Compound & Symmetry & Method & Bulk modulus B [GPa] \\
\hline
Ti$_{4}$Mn$_{4}$N & P4/mmm & r2SCAN & 106 \\
LiPN$_{2}$ & Pna2$_{1}$ & r2SCAN & 142 \\
HfTi$_{4}$As$_{3}$ & Pnma & r2SCAN & 145 \\
Rh$_{2}$Se$_{3}$ & R$\bar{3}$c & r2SCAN+rVV10 & 134 \\
InOsO4 & I41md & r2SCAN & 213 \\
Th$_{2}$COTe & I$\bar{4}$m2 & r2SCAN+rVV10 & 82 \\
FeRh$_{2}$H & Immm & r2SCAN & 199 \\
Ba$_{3}$MoTc$_{2}$O$_{9}$ & P6$_{3}$/mmc & r2SCAN & 145 \\